Calculated properties

## 4H-SiC (space group P63mc), B on C's site next to P on Si's site, 4H polytype, charge 0, C3v symmetry, atom: the defect's B, with 1 P and 3 Si as neighbours
PBEsol at r2SCAN's lattice results
Einstein frequency along the stiffest axis (all other atoms fixed): 811 1/cm